GGA-PBE predicts that Ge₃PbSi₂ (P3m1) (+0.75% biaxial epitaxial strain on (0001), i.e. {111} referred to the cubic parent cell) has a lattice parameter a of 4.157 Å and a unit cell dimension c of 10.29 Å.
GGA-PBEsol gives Zn on the Si site (site 4 of 4) in HfIr₂Si₄Ti (Pm) (25% Zn-doped, at a (001) biaxial strain of +2% (ordered structure's axes)) a lattice parameter a of 4.782 Å, a b-axis length of 3.942 Å, a unit cell dimension c of 6.286 Å, a doped-site bond distance d_avg, averaged over the 9 nearest neighbours of 2.621 Å and a relative change in mean atomic volume of 0.477 %.
GGA-PBE predicts that Sb on the Te site (site 2 of 5) in Ga₇Te₁₀ (R32) (on 1 of 20 sublattice sites) has a lattice parameter a of 14.89 Å, a unit cell dimension c of 18.11 Å, a doped-site bond distance d_avg, averaged over the 2 nearest neighbours of 2.672 Å and a relative change in mean atomic volume of 1.899 %.
r²SCAN gives ilmenite CdO₃Sn a lattice parameter a of 5.490 Å, a unit cell dimension c of 15.07 Å, a D_calc of 7.071 g/cm^3, an average nearest-neighbor distance of 2.092 Å and an average distance from Cd to its 6 nearest neighbors of 2.353 Å. As measured, it has a = 5.454, c = 14.968 Å (ilmenite). As measured, CdO3Sn (perovskite type, Pnma) has a density of 7.615 g/cm³ (X-ray cell volume).
LDA predicts that In on the Mo site in C₂MoW (P3̄m1) (25% In doping) has a lattice parameter a of 2.916 Å, a unit cell dimension c of 5.667 Å, a doped-site bond distance d_avg, averaged over the 6 nearest neighbours of 2.298 Å and a relative change in mean atomic volume of 3.223 %.
GGA-PBE gives zinc-blende GaAs (F-43m) a lattice parameter a of 5.746 Å, a D_calc of 5.065 g/cm^3, an average nearest-neighbor distance of 2.488 Å and an average distance from As to its 4 nearest neighbors of 2.488 Å. Experimentally, GaAs (F-43m) has a = 5.65 Å (unstrained) and a density of 5.316 g/cm³ (zincblende, 300 K).
GGA-PBE gives Si substituting for Ga (site 2 of 3) in Ga3Al3As5Sb (P3m1) (11.1% Si) a lattice parameter a of 4.133 Å, a unit cell dimension c of 20.15 Å, a doped-site bond distance d_avg, averaged over the 4 nearest neighbours of 2.440 Å and a relative change in mean atomic volume of 0.038 %.
GGA-PBEsol predicts that BiSbTe4 (C2/m) has a lattice parameter a of 6.951 Å, a b-axis length of 4.578 Å, a unit cell dimension c of 11.85 Å, a D_calc of 7.408 g/cm^3, an average nearest-neighbor distance of 3.080 Å and a lattice angle β of the conventional cell of 90.56 °.
GGA-PBE predicts that Si substituting for P (site 1 of 3) in Ga3Al3P5As (Pmm2) (1 in 10) has a lattice parameter a of 3.943 Å, a b-axis length of 11.84 Å, a unit cell dimension c of 5.527 Å, a doped-site bond distance d_avg, averaged over the 4 nearest neighbours of 2.421 Å and a relative change in mean atomic volume of 0.980 %.
GGA-PBEsol predicts that F on the N site (next to 2 Hf and 4 Zr) in HfN₂Zr (P4/mmm) (on 1 of 16 sublattice sites) has a lattice parameter a of 3.208 Å, a unit cell dimension c of 4.547 Å, a doped-site bond distance d_avg, averaged over the 6 nearest neighbours of 2.447 Å and a relative change in mean atomic volume of 1.199 %.
r²SCAN predicts that GeSb₇Zr₄ (Pm) has a lattice parameter a of 7.331 Å, a b-axis length of 3.987 Å and a unit cell dimension c of 9.661 Å.
LDA predicts that fcc Au has a lattice parameter a of 4.054 Å, a D_calc of 19.64 g/cm^3, an average nearest-neighbor distance of 2.867 Å and a shortest interatomic contact of 2.867 Å. Measurements on it find a = 4.07 Å (fcc, 298 K) and a density of 19.3 g/cm³ (native gold).
r²SCAN+D3(BJ) gives P on the S site in HfSSe (P3̄m1) (12.5% P doping) a lattice parameter a of 3.685 Å, a unit cell dimension c of 11.86 Å, a doped-site bond distance d_avg, averaged over the 3 nearest neighbours of 2.556 Å and a relative change in mean atomic volume of -1.528 %.
GGA-PBEsol predicts that 2H-CGe has a lattice parameter a of 3.219 Å, a unit cell dimension c of 5.298 Å, a D_calc of 5.915 g/cm^3, an average nearest-neighbor distance of 1.973 Å and an average distance from Ge to its 4 nearest neighbors of 1.976 Å.
PBE+D3(BJ) predicts that Sn substituting for Ga (next to 1 Ga and 3 Se) in Ga2TeSe (R3m) (1 in 14) has a lattice parameter a of 3.968 Å, a unit cell dimension c of 24.32 Å, a doped-site bond distance d_avg, averaged over the 4 nearest neighbours of 2.710 Å and a relative change in mean atomic volume of 1.312 %.
GGA-PBEsol predicts that Al₃CoNiRh (Immm) has a lattice parameter a of 4.098 Å, a b-axis length of 5.777 Å and a unit cell dimension c of 12.30 Å.
GGA-PBEsol predicts that a 2D sheet of MoSe₄W has a lattice parameter a of 3.267 Å, a b-axis length of 5.660 Å, an average nearest-neighbor distance of 2.517 Å, a vertical distance between the top and bottom atoms of 3.338 Å and an average distance from W to its 6 nearest neighbors of 2.520 Å.
GGA-PBEsol gives S on the P site in Al₂AsP (R3m) (+1.2% (0001) biaxial strain ({111} of the parent cubic lattice), 1 out of 7 replaced) a lattice parameter a of 3.989 Å, a unit cell dimension c of 19.07 Å, a doped-site bond distance d_avg, averaged over the 4 nearest neighbours of 2.468 Å and a relative change in mean atomic volume of -0.633 %.
r²SCAN+D3(BJ) gives Hf2Sn2S3Se5 (Cm) a lattice parameter a of 13.78 Å, a b-axis length of 3.737 Å, a unit cell dimension c of 12.94 Å, a D_calc of 6.060 g/cm^3, an average nearest-neighbor distance of 2.608 Å and a lattice angle β of the conventional cell of 116.8 °.
PBE+D3(BJ) gives HfSe₈Ti₂Zr (P2/m) a lattice parameter a of 5.933 Å, a b-axis length of 3.609 Å, a unit cell dimension c of 12.51 Å, a D_calc of 6.184 g/cm^3, an average nearest-neighbor distance of 2.584 Å and a lattice angle β of the conventional cell of 90.10 °.
PBE+D3(BJ) gives Nb on the Ta site in S₄TaW (P6̄m2) (on 1 of 4 sublattice sites) a lattice parameter a of 3.227 Å, a unit cell dimension c of 12.02 Å, a doped-site bond distance d_avg, averaged over the 6 nearest neighbours of 2.453 Å and a relative change in mean atomic volume of -0.108 %.
GGA-PBEsol gives InPdSn₂ (P3̄m1) a lattice parameter a of 4.485 Å, a unit cell dimension c of 5.434 Å, a D_calc of 8.047 g/cm^3, an average nearest-neighbor distance of 2.750 Å and a shortest interatomic contact of 2.717 Å.
GGA-PBE predicts that L12 Ni₃Pd has a lattice parameter a of 3.645 Å.
GGA-PBEsol predicts that Ta on the Zr site (next to 6 N) in CN₂Zr₃ (P3̄m1) (on 1 of 12 sublattice sites) has a lattice parameter a of 3.241 Å, a unit cell dimension c of 7.918 Å, a doped-site bond distance d_avg, averaged over the 6 nearest neighbours of 2.216 Å and a relative change in mean atomic volume of -1.111 %.
r²SCAN predicts that Ag on the Zn site in zinc blende TeZn (on 1 of 16 sublattice sites) has a lattice parameter a of 6.123 Å, a doped-site bond distance d_avg, averaged over the 4 nearest neighbours of 2.735 Å and a relative change in mean atomic volume of 0.422 %.
GGA-PBE gives BaO₆PbTi₂ (Imm2) a lattice parameter a of 5.752 Å, a b-axis length of 7.868 Å and a unit cell dimension c of 5.866 Å.
r²SCAN predicts that Al₂Mg₃O₆ (R3m) has a lattice parameter a of 3.134 Å and a unit cell dimension c of 40.34 Å.
GGA-PBEsol gives Ga on the Zn site (next to 2 S and 2 Se) in S₂SeZn₃ (Imm2) (on 1 of 15 sublattice sites) a lattice parameter a of 3.861 Å, a b-axis length of 11.67 Å, a unit cell dimension c of 5.471 Å, a doped-site bond distance d_avg, averaged over the 4 nearest neighbours of 2.474 Å and a relative change in mean atomic volume of 1.529 %.
LDA predicts that N₃Sc₂V (P3̄m1) has a lattice parameter a of 3.029 Å, a unit cell dimension c of 7.433 Å, a D_calc of 5.141 g/cm^3, an average nearest-neighbor distance of 2.126 Å and a shortest interatomic contact of 2.074 Å.
GGA-PBEsol gives Si on the Al site in AlInLi₂Se₄ (I4̄) (on 1 of 4 sublattice sites) a lattice parameter a of 5.912 Å, a unit cell dimension c of 11.27 Å, a doped-site bond distance d_avg, averaged over the 4 nearest neighbours of 2.398 Å and a relative change in mean atomic volume of 0.582 %.
GGA-PBEsol gives Al on the Si site in NiSi (Pmmn) (6.25% Al doping) a lattice parameter a of 2.950 Å, a b-axis length of 3.278 Å, a unit cell dimension c of 4.696 Å, a doped-site bond distance d_avg, averaged over the 6 nearest neighbours of 2.415 Å and a relative change in mean atomic volume of 0.452 %.
GGA-PBE predicts that F on the O site (site 1 of 3) in Cd₂O₇V₂ (C2/m) (on 1 of 21 sublattice sites) has a lattice parameter a of 6.903 Å, a b-axis length of 9.292 Å, a unit cell dimension c of 5.133 Å, a doped-site bond distance d_avg, averaged over the 2 nearest neighbours of 1.971 Å and a relative change in mean atomic volume of -0.143 %.